Simulation summary

compound & case & theory & remark & Bader charge of the attacked B [e] & Bader charge of the leaving N [e] & Bader charge of the molecule's O [e] & Bader charge of the transferred H [e] \\
\hline
amorphous SiBCN (hydrogen content 8 at.%, cell composition Si₂₈B₂₄N₅₄C₈H₁₀) & reaction B-N + CH3OH → B-OCH3 + H-N of one molecule with one B-N bond, at one 1.44 Å bond picked as typical, with the attacked B bonded to 2 N and 1 C, and the leaving N to 2 B and 1 Si at angles of 117° and 121° to the bond, with the molecule beside it, before it reacts & r2SCAN+rVV10 & the glass is a bond-switching model; other bonds change too & 2.20 & -2.28 & -1.20 & 0.61 \\